TaWS3Se, Cl substituting for S (site 1 of 3) in a sheet, 1 in 18 / DFT (PBEsol) / substitution energy -0.22 eV
Sc$_{2}$MnS$_{4}$ (space group C2/m, #12), point defect $\mathrm{N_{S}}$ (4-fold site), 1 out of 16 / MACE-MPA-0 (machine-learned potential) / substitution energy 1.47 eV
HfWSi (space group Pnma), Co substituting for Si, 1 in 8 / MACE-MPA-0 (machine-learned potential) / substitution energy 1.57 eV
PdAgZnIn (space group F-43m), Al substituting for Zn, 1 in 8 / MACE-MPA-0 (machine-learned potential) / substitution energy -0.19 eV
cubic ScN, point defect $\mathrm{Ge_{Sc}}$, 1 out of 27 / MACE-MPA-0 (machine-learned potential) / substitution energy 5.16 eV
SnGeS$_{2}$Se$_{2}$ (space group P2$_{1}$/m, #11), point defect $\mathrm{In_{Sn}}$, 1 out of 4 / vdW-DF2 (remark: doubtful: it includes the strain energy of another functional's geometry) / substitution energy 0.09 eV
Sr$_{5}$PtAg$_{2}$ (space group P-1, #2), point defect $\mathrm{Co_{Pt}}$, 1 out of 4 / GAM (remark: doubtful: it includes the strain energy of another functional's geometry) / substitution energy 3.54 eV
V$_{5}$Mo (space group P-3m1, #164), point defect $\mathrm{Nb_{V}}$ (site 1 of 3), 1 out of 30 / HSE06 hybrid DFT (remark: doubtful: it relaxed to a cell whose proportions differ from the given one's by over 8%) / substitution energy 0.28 eV
Ba$_{2}$LaCu$_{5}$S$_{6}$ (space group C2/m, #12), point defect $\mathrm{N_{S}}$ (3-fold site), 1 out of 12 / r2SCAN meta-GGA / substitution energy 3.06 eV
NbS (space group P3m1, #156), point defect $\mathrm{Cr_{Nb}}$, 1 out of 18 / PET-OMat-S (machine-learned potential) / substitution energy 1.02 eV
Ir$_{3}$Si (space group I4/mcm, #140), point defect $\mathrm{Zn_{Si}}$, 1 out of 8 / r2SCAN meta-GGA / substitution energy 2.05 eV
Ca2HfO4 (space group Pbam), Bi substituting for Hf, 1 in 4 / PET-OMat-S (machine-learned potential) / substitution energy 7.91 eV